Calculated properties

With HSE06, we obtain for Pd3Zn2O8 (space group C2/m) a theoretical largest Eg near the Fermi energy of 2.494 eV and a theoretical energy gap between occupied and unoccupied states of 2.494 eV.